| crystal | space group | system | functional | result |
|---|---|---|---|---|
| HfPtSSe3 | Pm, #6 | - | LDA | calculated bandgap energy 0.3 eV |
| PbSn2Te3 | P-3m1, #164 | - | vdW-DF2 | formation energy -0.4 eV atom⁻¹ |
| SrCaMg4Cu4 | P-1, #2 | - | HSE06 | calculated bandgap energy 0.0 eV |
| C10H2F4O2S | P-1 | at 1 GPa | HSE06+D3(BJ) | calculated bandgap energy 4.2 eV |
| Co3Pt3NiSn | Amm2, #38 | - | r²SCAN | formation energy -0.1 eV atom⁻¹ |
| ZrPt5Co2 | I4/mmm | spins ferromagnetic | OFR2 | magnetic moment per atom 0.6 μB/atom |
| Co6PdNi | Pmm2, #25 | - | r²SCAN | formation energy 0.0 eV atom⁻¹ |
| V3Cr4Si | Pmmm, #47 | - | r²SCAN | ρ 6.733 g/cm^3; nearest-neighbor distance averaged over all atoms 2.472 angstrom; a-axis lattice constant 2.944 angstrom; b lattice parameter 4.010 angstrom; c lattice constant 8.125 angstrom; mean distance between the Cr site and its first-shell neighbors 2.560 angstrom |
| V4CuAgGa2 | Pm, #6 | - | HSE06 | volume 14 Å^3/atom |
| HgZn3S2Se2 | R3m, #160 | +2% biaxial strain in the (0001) plane | mBJ | calculated bandgap energy 1.4 eV |
| C3H5AuIN | P21/m, #11 | - | HSE06+BSE | binding energy of the lowest zero-momentum exciton 1.184 eV; lowest optically allowed excitonic transition energy 3.300 eV; 589 nm refractive index with excitonic contributions included 1.997 |
| C2H4N4 | P21/c, #14 | - | MVS | calculated smallest direct gap 5.687 eV |